compound, symmetry, functional, compression modulus [GPa]
MnNi3Te3Se, #160, MACE-MPA-0 (machine-learned potential), 40
TiCoNiCu, #99, PET-OMat-S (machine-learned potential), 167
SrZrAs2O8, #12, HSE06 hybrid DFT, 55
ordered Bi2Te0.5Se1.5S, #8, PET-MAD-S 1.6+D3(BJ) (machine-learned potential), 35